Computed values

At the r2SCAN + T-matrix and Boltzmann transport level, Sn incorporated on the Ge sublattice (Sn_Ge) in zinc-blende Ge0.5Si0.5 (modeled as ordered, uncharged defects at 1E20/cm³) (remark: this method missed its lab check; the real, disordered material conducts heat much less well) shows a lattice thermal conductivity κ_L at 300 K for a boundary mean free path of 20 nm of 8.76 W m-1 K-1, a lattice thermal conductivity κ_L at 300 K for a boundary mean free path of 100 nm of 19.8 W m-1 K-1 and a lattice thermal conductivity κ_L at 300 K for a boundary mean free path of 1000 nm of 39.7 W m-1 K-1.

According to PBEsol + Boltzmann transport with a constant mean free path, Pb2Pt (space group No. 140) (r2SCAN lattice parameters and atomic positions) (remark: the same calculation in r2SCAN missed its lab check; the mean Hall coefficient's sign depends on the scattering that is assumed) has an ordinary Hall effect (OHE) coefficient in a weak a-axis magnetic field at 295 K (negative for electrons) of 1.04 ×10⁻¹⁰ m³/C, an initial slope dρ_H/dB of the ordinary Hall resistivity at 295 K for B ∥ c (negative if electron-like) of -0.361 ×10⁻¹⁰ m³/C and a direction-averaged initial slope dρ_H/dB of the ordinary Hall resistivity at 295 K (negative if electron-like) of 0.572 ×10⁻¹⁰ m³/C.